formula & case & theory & remark & result \\
\hline
otherwise clean Si$_{0.5}$Ge$_{0.5}$(001)-(2×1) strained to the Si lattice constant (−2.0%) & reaction NH* → N* + H* (decomposition of an adsorbed fragment; the group's H moves to a surface Ge atom that is two bonds from its site) bridging the two atoms of one dimer (Si and Si), 2.36 nm² cell & rev-vdW-DF2//r2SCAN+rVV10 & r2SCAN+rVV10 missed its lab check on barriers; one random arrangement of the alloy & activation energy E$_a$ 1.76 eV; reverse reaction barrier 1.54 eV \\
bare zinc-blende ZnS(110) & etch step NF3(g) → F (on 1 Zn) + NF2 (on 1 S) (NF3 breaking its N-F bond), 1.22 nm² cell & ωB97M-V//r2SCAN+rVV10 & not checked against measurements & activation energy from the adsorbed state 0.96 eV; transition-state energy vs. reactants at infinite separation 0.69 eV; E$_a$,rev 0.92 eV; overall energy barrier (largest energy rise from any state to any later state) 0.96 eV \\
α-AlF3(01-12) at its sixfold site & ligand transfer F* + AlCl(CH3)2 → CH3* + AlFCl(CH3), which hands CH3 to a top Al atom (originally bonded to 6 F; already with 2 CH3 in place of as many F), 1.92 nm² cell & ωB97M-V//r2SCAN+rVV10 & r2SCAN+rVV10 missed its lab check on barriers; a higher saddle may lie on the way; a lower path may exist; other bonds change too; the barrier may be largely the molecule's release from another site & activation energy from the adsorbed state 1.11 eV; transition-state energy vs. reactants at infinite separation -0.96 eV; barrier for the reverse step, starting from an intermediate 0.79 eV; overall energy barrier, desorption included (largest energy rise from any state to any later state) 2.70 eV \\
SiO$_2$ (amorphous, F coverage 4.1 nm⁻²) & etch step (*O)2SiF2 + HF(g) + H2O(g) → (*O)SiF3 + *OH + H2O(g) (HF breaking the Si-O back bond, with H2O as the proton's relay; once the site has reacted with 1 HF), at the Si that starts bonded to F at 1.56, F at 1.57, O at 1.60 and O at 1.60 Å, whose 1.60 Å bond breaks, 1.45 nm² cell & rev-vdW-DF2//r2SCAN+rVV10 & r2SCAN+rVV10 missed its lab check on barriers; a barrierless path may exist; a higher saddle may lie on the way; one patch of a glass that a learned potential made; one site of one small amorphous model; the saddle covers only a later part of the step; the surface is metastable, as it has a lower form & activation energy from the adsorbed state 0.16 eV; relative TS energy (separated reactants = 0) -0.75 eV; overall activation energy (maximum energy rise from any state to any later state, desorption included) 0.51 eV \\
hydroxylated m-ZrO$_2$(-111) slab carrying 4.5 bridging OH groups per square nanometre & reaction O-H* + ZnEt2 → O-ZnEt* + C2H6 (first ligand exchange), 1.33 nm² cell & RPBE//r2SCAN+rVV10 & r2SCAN+rVV10 missed its lab check on barriers; a higher saddle may lie on the way; a lower path may exist & activation energy from the adsorbed state 0.89 eV; relative energy of the TS (separated reactants = 0) 1.19 eV; backward activation energy from the adsorbed product complex 1.60 eV; overall activation energy (maximum energy increase from any state to any later state, including desorption) 1.19 eV \\
slab of Ge(111) whose top-layer atoms are each capped with one H & etch step (*Ge)Si(OH)3 + HF(g) + H2O(g) → *GeH + H2O(g) + SiF(OH)3(g) (HF breaking the last Si-Ge back bond, with H2O as the proton's relay), 1.25 nm² cell & HSE06-D3(BJ)//r2SCAN+rVV10 with a ωB97M-V cluster correction & r2SCAN+rVV10 missed its lab check on barriers & activation energy from the adsorbed state 1.11 eV; relative TS energy (separated reactants = 0) 0.16 eV; backward barrier from the surface-bound products 1.93 eV \\
4H-SiC(000-1) with one H on each top C atom & etch step (*Si)3CH + OH(g) → (*Si)3C• + H2O(g) (OH• taking H), 0.98 nm² cell & r2SCAN+rVV10 & this method missed its lab check on barriers; no saddle was found; on the hexagonally stacked one of this polytype's two terraces; semilocal DFT tends to lower or remove radicals' barriers & transition-state energy relative to the initial state of the path 0.00 eV; overall energy barrier, desorption included (largest energy rise from any state to any later state) 0.32 eV \\
clean GaP (110) facet & reaction Be (adatom) + Ga (top layer) → Be (top layer) + Ga (adatom) (an adatom's exchange into the top layer), 1.25 nm² cell & r2SCAN+rVV10 & not checked against measurements & activation energy E$_a$ 0.43 eV; reverse reaction barrier 1.71 eV \\
hydroxylated monoclinic HfO$_2$ (-111) with terminal and bridging OH densities of 2.3 and 2.3 nm⁻² respectively & reaction O-H* + GeCl4 → O-GeCl3* + HCl (first ligand exchange), 1.31 nm² cell & HSE06-D3(BJ)//r2SCAN+rVV10 & r2SCAN+rVV10 missed its lab check on barriers; other bonds change too; the saddle may be that of another motion & ΔE‡ from an intermediate 1.22 eV; relative energy of the TS (separated reactants = 0) -1.02 eV; reverse reaction barrier, measured from an intermediate 0.79 eV \\
TiN(111) capped by a complete NH layer occupying the next N layer's sites & reaction N-H* + GaMe3 → N-GaMe2* + CH4 (first ligand exchange), 0.93 nm² cell & rev-vdW-DF2//r2SCAN+rVV10 & r2SCAN+rVV10 missed its lab check on barriers & activation energy from the adsorbed state 1.00 eV; saddle-point energy relative to the separated reactants 0.51 eV; backward barrier from the adsorbed products 1.69 eV; overall activation energy, largest rise from any state to a later one, with desorption included 1.00 eV \\
(001)-oriented tetragonal SrTiO$_3$ with a clean SrO-terminated surface & etch step CH2F2(g) → CH2F (on 1 O and 1 Sr) + F (on 2 Sr), with the surface's Ti-O and Sr-O parted (CH2F2 breaking its C-F bond), 1.21 nm² cell & RPBE//r2SCAN+rVV10 & not checked against measurements & activation energy from the adsorbed state 1.93 eV; transition-state energy vs. reactants at infinite separation 1.85 eV; E$_a$,rev 3.90 eV \\
hydroxylated wurtzite ZnO(10-10) with 3.0 terminal OH, 3.0 bridging OH and 3.0 H$_2$O per nm² & reaction O-H* + InMe3 → O-InMe2* + CH4 (first ligand exchange), 1.34 nm² cell & rev-vdW-DF2//r2SCAN+rVV10 & r2SCAN+rVV10 missed its lab check on barriers; other bonds change too & activation energy from the adsorbed state 0.56 eV; overall activation energy, largest rise from any state to a later one, with desorption included 0.56 eV \\
otherwise clean (110)-oriented GaSb surface & reaction C2H5* + H* → C2H6(g) (recombinative desorption) at two bonded surface atoms (Ga-C2H5 and Sb-H), 1.58 nm² cell & rev-vdW-DF2//r2SCAN+rVV10 & r2SCAN+rVV10 missed its lab check on barriers & activation energy E$_a$ 1.18 eV; backward barrier from the adsorbed products 1.83 eV \\
otherwise clean GaAs(001)–c(4 × 4)-α & reaction C(CH3)3* → H* + CH2C(CH3)2(g) (β-hydride elimination; the group's β H atom goes to a surface Ga atom that is two bonds from its site) at the two atoms of one dimer (Ga-C(CH3)3 and bare As), the dimer is the middle one of its block, 1.28 nm² cell & HSE06-D3(BJ)//r2SCAN+rVV10 & not checked against measurements; its electronic state is in doubt & activation energy E$_a$ 1.86 eV \\
amorphous Al3O3N & reaction Al-O + NH3 → Al-NH2 + H-O of one molecule with one Al-O bond, at one 1.77 Å bond picked as typical, with the attacked Al bonded to 3 O and 1 N, and the leaving O to 3 Al at angles of 112° and 114° to the bond & r2SCAN+rVV10 & barely checked against measurements; a learned potential made the glass; other bonds change too; probably about 0.2 eV too low, to judge by coupled cluster on molecules; the search is unsure in glasses with a metal; includes the molecule's move from another atom, where it may react more easily; the attacked bond doesn't fully break; a higher saddle may lie on the way & energy barrier relative to the most stable pre-reaction complex at the bond 2.47 eV \\
amorphous Si3N4 with 4.3 NH2 and 4.3 NH per nm² & etch step (*N)Si(OH)3 + H2O(g) → *NH + Si(OH)4(g) (H2O breaking the last Si-N back bond; once the site has reacted with 2 H2O), at the Si that starts bonded to O at 1.62, O at 1.64, O at 1.64 and N at 1.75 Å, whose 1.75 Å bond breaks, 1.16 nm² cell & HSE06-D3(BJ)//r2SCAN+rVV10 with a CCSD(T) cluster correction & r2SCAN+rVV10 missed its lab check on barriers; its edge-sharing tetrahedra may be unusually reactive; one patch of a glass that a learned potential made; one site of one small amorphous model; the surface is metastable, as it has a lower form & activation energy from the adsorbed state 1.89 eV \\
(-111)-oriented β-ZrF$_4$ surface & ligand transfer F* + B(CH3)3 → CH3* + BF(CH3)2, which hands CH3 to a top Zr atom (originally bonded to 6 F), 1.80 nm² cell & rev-vdW-DF2//r2SCAN+rVV10 & r2SCAN+rVV10 missed its lab check on barriers; a lower path may exist & activation energy from the adsorbed state 1.06 eV; transition-state energy vs. reactants at infinite separation 0.80 eV; backward barrier from the adsorbed product state 0.23 eV; overall energy barrier, desorption included (largest energy rise from any state to any later state) 1.14 eV \\
clean InAs(001)-(2×4)β2 & reaction Sb(CH3)3(g) → Sb(CH3)2* + CH3* (dissociative adsorption) at the two atoms of one dimer (bare As and bare As), the dimer is a top one, 2.96 nm² cell & HSE06-D3(BJ)//r2SCAN+rVV10 & r2SCAN+rVV10 missed its lab check on barriers; a higher saddle may lie on the way; the adsorbed state is at another site; the saddle covers only part of the step & activation energy from the adsorbed state 2.80 eV \\
amorphous HfSiO4 & reaction Hf-O + CH3OH → Hf-OCH3 + H-O of one molecule with one Hf-O bond, at one 2 Å bond picked for a low transition state, with the attacked Hf bonded to 6 O, and the leaving O to 1 Si and 1 Hf at an angle of 164° to the bond & rev-vdW-DF2 on r2SCAN+rVV10 geometries & barely checked against measurements; a learned potential made the glass; other bonds change too; probably about 0.2 eV too low, to judge by coupled cluster on molecules; the search is unsure in glasses with a metal; includes the molecule's move from another atom, where it may react more easily & energy barrier relative to the most stable pre-reaction complex at the bond 0.34 eV \\
δ-ZnCl2(100) & ligand transfer Cl* + Zn(C2H5)2 → C2H5* + ZnCl(C2H5), which hands C2H5 to a top Zn atom (originally bonded to 4 Cl), 1.82 nm² cell & RPBE//r2SCAN+rVV10 & r2SCAN+rVV10 missed its lab check on barriers; a lower path may exist; the saddle may be that of another motion & activation energy from the adsorbed state 0.73 eV; transition-state energy vs. reactants at infinite separation 1.21 eV; barrier for the reverse step, starting from an intermediate 0.11 eV; overall energy barrier, desorption included (largest energy rise from any state to any later state) 1.21 eV \\
otherwise H-covered Ge(110) & reaction I* + H* → HI(g) (recombinative desorption) at two top atoms that face each other across a trough (Ge-I and Sn-H), 1.36 nm² cell & RPBE//r2SCAN+rVV10 & r2SCAN+rVV10 missed its lab check on barriers; no saddle was found & activation energy E$_a$ 1.38 eV \\
H-terminated Si(100)-(2×1) with one H per dimer atom & reaction Si-H* + BMe3 → Si-BMe2* + CH4 (ligand exchange on a hydrogen-ended surface), 1.18 nm² cell & HSE06-D3(BJ)//r2SCAN+rVV10 & not checked against measurements & activation energy from the adsorbed state 0.92 eV; relative energy of the TS (separated reactants = 0) 0.56 eV; backward activation energy from the adsorbed product complex 1.00 eV; overall activation energy (maximum energy increase from any state to any later state, including desorption) 0.92 eV \\
AlN(10-10) with NH$_2$ on every surface Al and H on every surface N, one per atom & reaction N-H* + AlHMe2 → N-AlMe2* + H2 (first ligand exchange), 0.93 nm² cell & r2SCAN+rVV10 & this method missed its lab check on barriers & activation energy from the adsorbed state 0.83 eV; saddle-point energy relative to the separated reactants -0.90 eV; reverse barrier relative to an intermediate state 0.18 eV \\
surface-fluorinated α-Al$_2$O$_3$(0001), 10.2 F nm⁻² & ligand transfer F* + Sn(acac)2 → acac* + SnF(acac), which hands acac to a top Al atom (originally bonded to 2 O and 2 F), 1.37 nm² cell & RPBE//r2SCAN+rVV10 & r2SCAN+rVV10 missed its lab check on barriers; a lower path may exist; the saddle covers only part of the step; the saddle may be that of another motion; the starting site has a lower form & activation energy from the adsorbed state 0.12 eV; transition-state energy vs. reactants at infinite separation 0.64 eV; backward barrier from the adsorbed product state 1.02 eV \\
amorphous InGaZnO$_4$ with 6.9 × 10¹⁴ OH groups/cm² & reaction OH* + NH3 → NH2* + H2O (surface group's replacement), 1.16 nm² cell & r2SCAN+rVV10 & not checked against measurements; a higher saddle may lie on the way; one patch of a glass that a learned potential made; the barrier may be largely the molecule's release from another site & activation energy from the adsorbed state 0.76 eV; relative energy of the TS (separated reactants = 0) -0.30 eV; backward activation energy from the adsorbed product complex 0.55 eV; overall activation energy (maximum energy increase from any state to any later state, including desorption) 1.36 eV \\
clean GaN(10-10) with one Mg atom substituted at the nearest same-type surface site not bonded to the reaction site & reaction Ga(CH3)3(g) → Ga(CH3)2* + CH3* (dissociative adsorption; Ga(CH3)2 goes to the N atom and CH3 to the Ga atom) at two bonded surface atoms (bare Ga and bare N), 1.32 nm² cell & HSE06-D3(BJ)//r2SCAN+rVV10 & r2SCAN+rVV10 missed its lab check on barriers; a lower path may exist & activation energy from the adsorbed state 0.05 eV; saddle-point energy relative to the separated reactants -1.94 eV; reverse reaction barrier 0.62 eV \\
adsorbate-free Pd(111) & reaction AlMe3 → AlMe2* + Me* (dissociative adsorption), 1.05 nm² cell & RPBE//r2SCAN+rVV10 & r2SCAN+rVV10 missed its lab check on barriers; its electronic state is in doubt & activation energy from the adsorbed state 0.02 eV; saddle-point energy relative to the separated reactants -0.52 eV; reverse reaction barrier 0.30 eV \\
InF$_3$(01-12) slab & ligand transfer F* + Al(C2H5)3 → C2H5* + AlF(C2H5)2, which hands C2H5 to a top In atom (originally bonded to 6 F), 1.17 nm² cell & rev-vdW-DF2//r2SCAN+rVV10 & r2SCAN+rVV10 missed its lab check on barriers; a lower path may exist; the saddle may be that of another motion & activation energy from the adsorbed state 0.40 eV; transition-state energy vs. reactants at infinite separation -1.76 eV; backward barrier from the adsorbed product state 0.51 eV \\
otherwise pristine GaP(110) surface & reaction AsH3(g) + Cl* → AsH2* + HCl(g) (exchange with a surface group; the molecule's H atom bonds to the surface group's Cl atom, and the rest of the molecule stays on the surface) at a surface Ga atom, a neighbouring P bears H, 1.25 nm² cell & RPBE//r2SCAN+rVV10 & not checked against measurements; the barrier may be largely the molecule's release from another site & activation energy from the adsorbed state 1.12 eV; relative energy of the TS (separated reactants = 0) 0.87 eV; backward activation energy from the adsorbed product complex -0.01 eV; overall activation energy (maximum energy increase from any state to any later state, including desorption) 1.13 eV \\
MgF2(110) & ligand transfer F* + BCl3 → Cl* + BFCl2, which hands Cl to a top Mg atom (originally bonded to 5 F; already with 1 Cl in place of as many F), 1.58 nm² cell & ωB97M-V//r2SCAN+rVV10 & r2SCAN+rVV10 missed its lab check on barriers; a lower path may exist & activation energy from the adsorbed state 1.03 eV; transition-state energy vs. reactants at infinite separation -0.06 eV; backward barrier from the adsorbed product state 0.33 eV \\
fluorinated rutile TiO$_2$(110) surface with 5.2 terminal and 5.2 bridging F atoms per nm² & etch step *TiF + HCl(g) → *TiF-Cl + H (on 1 O) (HCl splitting its H-Cl bond), 1.15 nm² cell & HSE06-D3(BJ)//r2SCAN+rVV10 & not checked against measurements; sensitive to the slab's thickness; the surface is metastable, as it has a lower form & activation energy from the adsorbed state 1.74 eV; transition-state energy vs. reactants at infinite separation 1.49 eV; E$_a$,rev 0.27 eV; overall energy barrier (largest energy rise from any state to any later state) 1.74 eV \\
Cl-covered RuAl(110) (4.0 Cl/nm² on the terrace) & etch step *RuCl3 + *Cl → RuCl4(g) (the Ru is an adatom, and takes Cl from the terrace), 1.00 nm² cell & rev-vdW-DF2//r2SCAN+rVV10 & not checked against measurements; its electronic state is in doubt; r2SCAN+rVV10's magnetism here may be an artefact & energy barrier 0.02 eV; backward barrier from the adsorbed product state 0.52 eV \\